{"formula": "underdense amorphous InGaZnO4 of density 5.24 g/cm³", "case": "O atom (bonded to 4 In at 2.10 to 2.36 Å), quenched, defect-free, sample ID 2", "xc": "r²SCAN with semicore states", "remark": "such values missed their lab check; a learned potential made the glass", "electric quadrupole coupling constant C_Q of the O-17 nucleus [MHz]": 3.10}